Calculated properties

Calculations on ATO-type SiO2 at 340 K and 8 bar (10% CF4 in N2, emptied to 0.02 bar) with PBE-D4 yield a working capacity (WC) of 0.521 mmol/g.
Calculations on CAN-type AlPO4 at 351 K and 8 bar (10% CF4 in N2, emptied to 0.02 bar) with r2SCAN-D4 yield a working capacity (WC) of 0.638 mmol/g.